BaCdNaSb (F-43m) by DFT-r2SCAN → calculated band gap 0.66 eV
NbRh2Fe (P4/mmm) by DFT-HSE06 → calculated band gap 0.00 eV
BiLuO2 (R-3m), +1.5% uniaxial strain along [0001], other dimensions held by DFT-PBEsol → calculated band gap 0.00 eV
AlO6ScZn3 (R3m), at 3 GPa by SCAN → calculated band gap 2.58 eV